First-principles data

Within r²SCAN ΔSCF, a defect pair of Cd-site In and a Te vacancy defect (In<sub>Cd</sub>–Vac<sub>Te</sub>) in CdTe (charge -1, atom: Cd with 1 Cd at 2.78 Å and 3 Te at 2.95 to 3.24 Å, 2.1 Å from the defect) (remark: such values missed their lab check, which had only other elements) is found to have a change in cadmium 3d binding energy from its perfect-crystal value of -0.64 eV, an initial-state contribution to the Cd 3d core-level shift relative to the perfect crystal of -0.53 eV and a final-state term of the Cd 3d CLS (referenced to the defect-free bulk) of -0.11 eV.